First-principles data

Crystal; Space group; Case; Method; Result
orthorhombic WMo2Si6; C222; +1.5% biaxial strain in the (010) plane; LDA (VWN); calculated band gap Eg 0.00 eV
orthorhombic ordered PbS0.5Se0.5; Imma; -; GLLB-SC; electron effective mass 0.21 m_e
ScIn2GaN4; Cm; at 7.5 GPa; PET-OMat-S (machine-learned potential); V/N 13.9 Å³ per atom
orthorhombic HfPbSiGeO8; Imm2; -; PBE; harmonic average of the effective mass of holes over crystal directions 1.672 m_e